Calculated properties

## Ba2NiCu in R3m
SevenNet-0 (machine-learned potential) results
lowest zone-centre optic mode frequency (negative when imaginary): 37.68 1/cm

## CaYC4 in Cmmm, +3% uniaxial strain along [001]
N12 results
lowest zone-centre optic mode frequency (negative when imaginary): -130.7 1/cm

## Y2Sc2GaN5 in Immm, on the lattice of Y2Sc2InN5
r2SCAN results
calculated energy gap: 0.94 eV

## CsAlS2 in C2/c
MACE-MPA-0 (machine-learned potential) results
ΔE_f: -1.35 eV atom⁻¹